Computed values

InCoCa (space group Pnma, #62), P = 1.5 GPa | mBEEF | computed energy gap 0.0 eV